We ran r²SCAN-L on SrSe<sub>2</sub> (C2/c) and found that its formation energy per atom is -1.47 eV/atom. When AlCu7 (P2/m) is calculated with BEEF-vdW (remark: doubtful: it includes the strain energy of another functional's geometry), the formation energy per atom is -0.04 eV/atom. When Mn<sub>8</sub>P<sub>2</sub>Sb<sub>5</sub>As (Cm) is calculated with DFT-PBEsol, the DOS near E<sub>F</sub> (about ±0.4 eV) is 0.669 states/eV per atom, the spin polarization near the Fermi level is -33.20 % and the highest spin moment of any atom is 2.210 Bohr magnetons. When Sc4ZrCd5 (P4/mmm) is calculated with DFT-r2SCAN, the C33 is 96.64 GPa, the C44 is 66.05 GPa, the Poisson's ratio ν<sub>H</sub> in the Hill approximation is 0.295, the polycrystalline longitudinal sound velocity is 4.470 km/s, the S-wave velocity of the polycrystalline material is 2.411 km/s and the elastic Debye temperature θ<sub>D</sub> is 287.0 K.